Calculated properties

- double perovskite La2ZnMnO6, at 600 K: r2SCAN+U cubic forces at classical thermal displacements percent of harmonic 20, four phonon percent of heat carrying phonons scattering 12, tunnelling percent of conductivity 32